First-principles data

r²SCAN+rVV10 gives tricarbonyl(trimethylenemethane)ruthenium adsorbed on a full inhibitor layer of trimethoxy(phenyl)silane (bound by SiPh(OMe)3 → SiC8H11O2* + CH3O*; 1.1 per nm²) on bare TiN(100) (1.78 nm² cell) (remark: not checked against measurements; the adsorbed precursor has a lower state, perhaps behind a barrier) a molecular adsorption energy (negative if bound) of -0.87 eV.
rev-vdW-DF2//r²SCAN+rVV10 predicts that the reaction O-H* + Hf(OiPr)4 → O-Hf(OiPr)3* + iPrOH (Hf(OiPr)4 = tetraisopropoxohafnium) at a full inhibitor layer of aniline (bound by aniline + OH* → C6H6N* + H2O; 4.2 per nm²) on a-HfO2 with a surface OH coverage of 6.7 per nm² (surface cell area 1.19 nm²) (remark: not checked against measurements; a surface atom is drawn up, over an unknown barrier; an unconfirmed saddle; one patch of a glass that a learned potential made) has a transition-state energy (relative to the separated reactants) of 0.76 eV and a shift of the transition-state energy by the inhibitor (inhibited less uninhibited surface, each at its best site) of 2.88 eV.
transition-state theory on r²SCAN+rVV10 predicts that bis(hexafluoroacetylacetonato)copper adsorbed on a full inhibitor layer of (dimethylamino)trimethylsilane (bound by SiMe3(NMe2) + H* → SiC3H9* + C2H7N; 2.8 per nm²) on a-SiO2 with a surface OH coverage of 4.1 per nm² (surface cell area 1.45 nm²) (remark: not checked against measurements; crowded by its periodic images; one patch of a glass that a learned potential made; the slab has a lower form; with estimated vibrations) has a Arrhenius activation energy of molecular desorption (250 °C) of 0.75 eV, a log10 of the prefactor of molecular desorption in s⁻¹ (250 °C) of 18.5, a log10 of the rate constant of molecular desorption in s⁻¹ (150 °C) of 9.5, a log10 of the rate constant of molecular desorption in s⁻¹ (250 °C) of 11.2 and a log10 of the rate constant of molecular desorption in s⁻¹ (350 °C) of 12.4.